Calculated properties

crystal; space group; case; functional; remark; result
iridium (Ir); Fm-3m, no. 225; Ti on one Ir site paired with O displaced from the center of a second, vacant Ir site, separated by 4.29 Å, their lattice sites by 4.72 Å, 1 host atom adjacent to both, 3 Ir around O, 108-site supercell; r²SCAN; "this method missed its lab check on indium's pairs in Cu and Ag; may include binding to the vacancy beside O; the interaction reaches far, so further shells and periodic images may matter"; E_bind (> 0 attractive, < 0 repulsive) 0.045 eV
4H-carborundum; P6_3mc, no. 186; B_Si–V_C pair, 4H polytype, charge 0, spin 1/2, on the hexagonal site of C and the quasi-cubic site of Si, about Cs symmetry, nucleus: Si with 4 C at 1.88 Å, 3.04 Å from the atom with the most spin; HSE; the isotropic part lacks core polarization; "isotropic hyperfine constant a(²⁹Si) -24.1 MHz; ²⁹Si dipolar hyperfine coupling T (A∥ = a_iso + 2T) -2.14 MHz"
uncovered (110) face of tungsten; -; "O atom (in C5MoO5; bonded to C, and to 2 W of the surface) of the adsorbed product of the step Mo(CO)6 → Mo(CO)5* + CO*, surface coverage 0.88 nm⁻²"; PBEsol ΔSCF on r2SCAN+rVV10 geometries; "its lab check passed, but had no case like this; the product may have lower forms"; O 1s core-level binding energy relative to E_F (calibrated against one experimental peak) 531.64 eV
isolated neutral Na–Rb atom pair; -; lowest state found, head-on (180° c.m. scattering), c.m. energies; scalar-relativistic ωB97M-V; not checked against measurements; "minimum internuclear distance at a collision energy of 1 eV 2.253 Å; minimum internuclear distance at a collision energy of 3 eV 1.947 Å; minimum internuclear distance at a collision energy of 10 eV 1.598 Å; minimum internuclear distance at a collision energy of 30 eV 1.286 Å; minimum internuclear distance at a collision energy of 100 eV 0.942 Å; minimum internuclear distance at a collision energy of 300 eV 0.698 Å"
a-InGaZnO (In:Ga:Zn = 4:1:1); -; "In atom (neighbours O at 2.10, 2.12, 2.17, 2.18, 2.18 and 2.35 Å; nearest metal In at 3.03 Å), quenched, defect-free, sample ID 3"; LAK ΔSCF on r2SCAN geometries; "not checked against measurements; a learned potential made the glass"; In 3d core-level binding energy shift relative to the In average in the defect-free film -0.11 eV
zinc blende AlN co-doped with 25% Zn and 12.5% V on the cation sites; -; relaxed lattice parameters and positions (zero stress), one Al30Zn12V6N48 SQS, no configurational averaging; r²SCAN; not checked against measurements; E − E_wz 35.4 meV per formula unit
orthorhombic Hf0.5Zr0.5O2(100) slab supported on non-crystalline SiO2; -; "Zr atom (bonded to 6 O at 2.08 to 2.56 Å; 1.7 Å from the defect's centre; 6.3 Å into the orthorhombic Hf0.5Zr0.5O2 from the interface) at an O vacancy (charge -2; 5.7 Å into the orthorhombic Hf0.5Zr0.5O2 from the interface) in a stack"; PBEsol ΔSCF on HSE06 geometries; "atoms' shifts narrowly missed their lab check; one small model of the interface; the alloy is an ordered stand-in"; "ΔE_B(Zr 3d) relative to the same atom in the defect-free system -2.05 eV; initial-state part of the defect-induced Zr 3d BE shift (same atom, with vs. without the defect) -1.08 eV; Zr 3d ΔBE, final-state part (with defect minus without, same atom) -0.97 eV"
surface step TiCl2* + H* → TiCl* + HCl* on γ-TiAl(110) terminated by Al; -; -; optB88-vdW//rev-vdW-DF2; this method puts whole depositions too far uphill; reaction energy for separately adsorbed reactants and products 2.47 eV
a-InGaZnO (In:Ga:Zn = 3:1:2); -; "interstitial H (charge 0; with a neutral H atom or a hole on O)"; HSE06 on r2SCAN geometries; "not checked against measurements; a learned potential made the glass; such forms are almost never the stable ones; most sites ionize in HSE06"; "standard deviation σ of the entire electron paramagnetic resonance spectrum due to indium, gallium and hydrogen hyperfine splittings, mean of 9 sites 24.8 mT; SD of the complete ESR hyperfine pattern from In, Ga and H (minimum of 9 sites) 14.2 mT; rms width of the whole ESR spectrum from In, Ga and H hyperfine splittings (largest of 9 sites) 38.0 mT; standard deviation (1σ) across 9 sites of the overall rms ESR linewidth from In, Ga and H hyperfine coupling 8.8 mT"
alpha-quartz silicon dioxide; -; Os_Si, total magnetization (μB): 1 for q = +1, 0 for q = 0; r2SCAN + one-dimensional multiphonon theory with HSE06 coupling; "the spin is unsure; from an extrapolated curve; such values missed their lab check badly, and real capture can be far faster"; hole capture cross-section σ_p at 300 K via direct multiphonon emission, defect charge q = 0 before capture 3.8e-20 cm²
vacancy-compensated Ba-doped Pca2₁ ZrO2, Ba on 3.12% of cation sites and vacancies on 1.56% of O sites; -; biaxially strained (-1%) (111) film, single Zr31BaO63 SQS, coherent polarization reversal by exchange of the polar and nonpolar spacer layers; GGA-PBEsol; "the same calculation in r2SCAN+rVV10 missed its lab check; real films switch at far lower fields"; "E_c,int from the path's maximum slope, forward direction 8.8 MV/cm; intrinsic coercive field from the maximum slope of the switching path, backward 5.0 MV/cm"
(001)-oriented polar orthorhombic ZrO2 (space group Pca2_1) between short-circuited tungsten-terminated WN(0001) electrodes; -; thickness 8 cation planes, NiAs-structured WN strained in plane to the ferroelectric, atomically sharp interfaces, monodomain, polarization with respect to the cubic fluorite phase; TASK on r2SCAN+rVV10 geometries; "the same calculation in HSE06 missed its lab check; the electrode is strained by up to 6.8%"; "Φ_n (P pointing away from the interface) 2.30 eV; conduction-band offset from the electrode Fermi level (P toward the interface) 2.29 eV; hole Schottky barrier height with polarization pointing away from the interface 2.84 eV; p-type Schottky barrier with polarisation pointing towards the interface 2.85 eV"
aqueous Ge-Si oxidation by CH3CO3H (SiGe cluster model: GeH(SiH3)2-SiH3); -; +3 explicit H2O, 1 M etchant, 1-step oxidation; ωB97M-V/C-PCM//B3LYP-D4; this method missed its lab check; "reactant-complex free energy at 25 °C, referenced to the free reactants 33.4 kJ mol⁻¹; Gibbs energy of the transition state relative to the separated reactants (Ge-O forms, Si-O forms, Ge-Si breaks, O-O breaks and H transfer, 25 °C) 130.8 kJ/mol; ΔG of the product complex vs. separated reactants (25 °C) -382.1 kJ mol⁻¹"
a single Ru adatom at a close-packed step of fcc Co(100); -; -; transition-state theory on RPBE; "the same calculation in r2SCAN+rVV10 missed its lab check on barriers; the adatom is metastable, as it's lower once it enters or rearranges the surface"; "hop-over (roll-over) step-descent rate per path at 25 °C 1.8e-09 s⁻¹; hop-over (roll-over) step-descent rate per path at 100 °C 3.3e-05 s⁻¹; hop-over (roll-over) step-descent rate per path at 250 °C 2.3 s⁻¹; hop-over (roll-over) step-descent rate per path at 400 °C 1100 s⁻¹"
indium replacing one aluminum atom in the outermost layer of the (110) surface of NiAl terminated by aluminum and nickel; -; -; rev-vdW-DF2; -; "signed vertical distance of In above the clean slab's top atoms 0.45 Å; Δr(In) relative to the lattice site 0.45 Å; nearest In–Ni separation 2.63 Å; nearest In–Al separation 2.95 Å; q_Bader(In) 0.24 e; greatest distance moved by a host atom 0.07 Å"
first-order saddle point on the gas-phase ligand-exchange pathway from B(CH3)3 + Zn(C2H5)2 to B(CH2CH3)(CH3)2 + Zn(C2H5)(CH3); -; step 2 of the 2-step path with 2S+1 = 1; ωB97X-D3(BJ); -; "imaginary frequency ν‡ (absolute value) 220 cm-1; B–Zn bond length (additional bond between the reactants) 2.27 Å; order of the additional boron-zinc bond between the two reacting species from Mayer analysis 0.15; sum of Hirshfeld atomic charges Σq over the fragment from reactant 1 -0.21 e"
Pt(111) without adsorbates; -; one impact of a neutral 14.3 eV Xe atom, incidence angle 45° from the surface normal, impact parameters 0.94 and 1.90 Å to two top-layer Pt atoms, slab at 0 K, depth measured from the topmost host atom, positive inward; r2SCAN molecular dynamics; one trajectory, not a mean; "kinetic energy of the substrate at t = 1.3 fs 0.00 eV; kinetic energy of the substrate at t = 16.5 fs 0.00 eV; kinetic energy of the substrate at t = 30.6 fs 0.00 eV; kinetic energy of the substrate at t = 44.7 fs 0.00 eV; kinetic energy of the substrate at t = 59 fs 0.01 eV; kinetic energy of the substrate at t = 74 fs 0.24 eV"
amorphous phase of InGaZnO4 (270 K/ps quench); -; "In atom (neighbours O at 2.11, 2.15, 2.18, 2.29 and 2.55 Å; nearest metal In at 2.83 Å; 4.73 Å from the defect) with the most spin in its sphere at an O vacancy holding one H (charge 0; as H on metal; the missing O was bonded to 1 In, 1 Ga and 1 Zn; nearest metals Zn at 1.4 Å, Ga at 2.0 Å, In at 3.0 Å, In at 3.2 Å and Ga at 3.3 Å)"; HSE06 on r2SCAN geometries; "not checked against measurements; a learned potential made the glass; it may ionize in a larger cell; this method's Ga and In couplings were 30 to 70% too small in two measured radicals; the isotropic part lacks core polarization; this form is never the stable one in HSE06"; "isotropic hyperfine interaction with the indium-115 nucleus 3361 MHz; A_min(¹¹⁵In) (hyperfine principal value of smallest magnitude) 3281 MHz; intermediate-magnitude principal value of the ¹¹⁵In hyperfine tensor 3284 MHz; ¹¹⁵In hyperfine coupling tensor principal component (largest in magnitude) 3519 MHz"
the gas-phase ion-pair formation e⁻ + SnClBr2 → SnBr2⁺ + Cl⁻ + e⁻; -; -; B2GP-PLYP-D3(BJ)//ωB97X-D3(BJ); not checked against measurements; E_th (thermochemical, 0 K) 7.82 eV
wurtzite cadmium(II) selenide; -; Sn_Cd; r2SCAN+rVV10; this charge state isn't settled; "nearest-neighbor Sn-Se distance (charge state +2) 2.56 Å; off-centre displacement of the Sn atom at charge +2 0.01 Å; nearest-neighbor Sn-Se distance (charge state +1) 2.72 Å; off-centre displacement of the Sn atom at charge +1 0.02 Å"
magnesium-doped wurtzite ZnO (25% of cation sites) with dopants only in alternate basal planes; -; unstressed, Zn36Mg12O48 simulation cell, collective (uniform) polarization switching through a layered hexagonal intermediate structure; r2SCAN+rVV10; not checked against measurements; "ferroelectric switching barrier 65.1 meV per formula unit; ΔE between final and initial polarization states, E_final − E_initial, with dopants kept on their original sites 0.0 meV per formula unit"
perovskite SrTiO3 with 4 Ba for Sr in 8 formula units; -; one quasi-random cell, stress-free, space group Cc, pseudocubic axes a ≤ b ≤ c, single domain at 0 K and fixed strain; DFT-LDA; "the same calculation in r2SCAN+rVV10 missed its lab check; functionals disagree over twofold along one direction; the cell is polar, so this may be a frozen ferroelectric's response; omits the quantum motion that keeps real SrTiO3 non-polar"; "average static dielectric constant 299; zero-frequency relative permittivity along a 358; static ε_r along b 358; c-axis static dielectric constant 181"
interstitial carbon at the coincidence boundary between Al3Sc(111) and the O-terminated (0001) surface of α-quartz SiO2; -; energetically preferred interstitial site, solute coverage of one atom per 0.87 nm², surface unit cells matched 3:4, relative rotation 30°, 1.7% and 1.7% strain on SiO2; r²SCAN; "not checked against measurements; an idealized interface, with no sites tried inside the SiO2; the partner has distorted; a lower structure may exist"; energy change on segregation from an interstitial site in bulk Al3Sc (negative if energetically favourable) -1.27 eV
isolated neutral Cr–Hg atom pair; -; lowest electronic state found, relative to the separated-atom limit; scalar-relativistic r2SCAN; not checked against measurements; "interatomic potential at 0.7 Å 755.9 eV; interatomic potential at 0.8 Å 442.6 eV; interatomic potential at 0.9 Å 271.0 eV; interatomic potential at 1 Å 171.8 eV; interatomic potential at 1.1 Å 112.0 eV; interatomic potential at 1.2 Å 75.10 eV"
Zr4NiP; P4/mcc, no. 124; structure optimized with r2SCAN; r2SCAN + spin-orbit coupling + Boltzmann transport with a constant mean free path; the same calculation in r2SCAN missed its lab check; "weak-field ordinary Hall coefficient at 295 K with the magnetic field along the a axis 4.50 ×10⁻¹⁰ m³/C; low-field ordinary Hall coefficient R_H at 295 K for B ∥ c -4.68 ×10⁻¹⁰ m³/C; ordinary ⟨R_H⟩ (295 K, B → 0, orientation average) 1.44 ×10⁻¹⁰ m³/C"
Si(100)-(2×1), with one F on each dimer atom; -; one impact of a neutral 25 eV Ar atom, incident along the normal, aimed at a point 0.1 Å from the middle of the widest gap between the top atoms, on a line that passes 1.89 Å from Si 1.2 Å below the top and 0.15 Å from Si 2.5 Å below the top, slab at 0 K, depths below the host's highest atom, negative above it; r2SCAN molecular dynamics; one trajectory, not a mean; "kinetic energy of the substrate at t = 1.2 fs 0.00 eV; kinetic energy of the substrate at t = 7.1 fs 0.00 eV; kinetic energy of the substrate at t = 13 fs 0.00 eV; kinetic energy of the substrate at t = 18.9 fs 0.01 eV; kinetic energy of the substrate at t = 24.9 fs 0.02 eV; kinetic energy of the substrate at t = 31 fs 0.06 eV"
the gas-phase ion-pair formation e⁻ + CH2FO → CH2F⁺ + O⁻ + e⁻; -; parent molecule: fluoromethoxy radical; PBE0-D3(BJ)//ωB97X-D3(BJ); not checked against measurements; E_th (thermochemical, 0 K) 12.21 eV
first intermediate in the aqueous cleavage of the Si-O bond of Si(CH3)2(OH)-OSiH3 (a cluster model of a low-k organosilicate) by HF; -; "3 further explicit waters, etchant at 1 mol/L, associative path; at this point: adduct"; ωB97M-V/SMD//B3LYP-D4; -; "Si–O(leaving group) Wiberg bond index 0.51; net atomic charge of the silicon centre from intrinsic atomic orbitals 1.72 e; intrinsic atomic orbital (IAO) charge of the departing oxygen -1.02 e; Wiberg bond index of the newly formed Si–F bond 0.45"
reaction Ru(Cp)* → Ru* + (Cp)* on Ru(0001); -; -; optB88-vdW//rev-vdW-DF2; "the same calculation in rev-vdW-DF2 missed its lab check; DFT didn't follow the whole path"; forward activation barrier from the adsorbed reactant 0.97 eV
clean (111) facet of Cu; -; "reaction [C5H7O2]* + HfI4 → I* + [C5H7O2]HfI3* at a full inhibitor layer of acetylacetone (enol) (bound by Hacac → C5H7O2* + ½ H2; 2.7 per nm²), 1.48 nm² periodic slab, gas held at 10 Pa"; transition-state theory on rev-vdW-DF2//r2SCAN+rVV10; "not checked against measurements; from a constrained structure, not a true saddle; the top may be a constrained point on the way into the layer; with estimated vibrations"; "Arrhenius activation energy for reaction from the adsorbed state (250 °C) 0.30 eV; log10 of the first-order rate constant for reaction of the adsorbed species, in s⁻¹, at 250 °C 9.2; log10 of the reaction probability per impingement at T = 250 °C -5.5"
clean Ru(0001) vs. amorphous SiO2 with 4.1 OH/nm²; -; "initial uptake of RuO4 after the inhibitor trimethoxy(propyl)silane (100 Pa; a full layer wherever it stays), under 10 Pa of precursor"; transition-state theory on optB88-vdW//r2SCAN+rVV10 (no better than guessing on published processes); "r2SCAN+rVV10 missed its lab check on sticking probabilities; first steps on ideal surfaces, not a film's selectivity; one patch of a glass that a learned potential made; the limits are for a further step that takes 1 s or no time; the slab has a lower form; this approach missed its lab check on selectivity; uptake on Ru(0001) may be too high"; "lower limit of log10 of the uptake-rate ratio Ru(0001)/SiO2 at 150 °C 10.1; lower limit of log10 of the uptake-rate ratio Ru(0001)/SiO2 at 250 °C 6.8; lower limit of log10 of the uptake-rate ratio Ru(0001)/SiO2 at 350 °C 6.1; upper bound on log10 of the uptake-rate ratio, Ru(0001) to SiO2, at 150 °C 22.2; upper bound on log10 of the uptake-rate ratio, Ru(0001) to SiO2, at 250 °C 7.8; upper bound on log10 of the uptake-rate ratio, Ru(0001) to SiO2, at 350 °C 9.1"
P21/c HfO2 co-doped with 12.5% Y and 6.25% Ti on the cation sublattice, charge-compensated by vacancies on 3.12% of O sites; -; relaxed lattice parameters and positions (zero stress), one Hf26Y4Ti2O62 SQS, no configurational averaging; r2SCAN+rVV10; -; "crystal density 9.106 g/cc; effective frequency of the polar lattice vibrations 331 cm-1"